Simulation summary

ωB97X-D3(BJ) gives the gas-phase oxidative addition Ir(CH2CHCH2)(CO)3 + SiH4 → IrH(CH2CHCH2)(SiH3)(CO)3 a Hirshfeld charge on the Ir in the first reactant of 0.07 e, a Si-H distance (reacting bond in the second reactant) of 1.48 Å, a Si-H Mayer bond order (reacting bond in the second reactant) of 0.96 and a Hirshfeld charge on the Si in the second reactant of 0.29 e.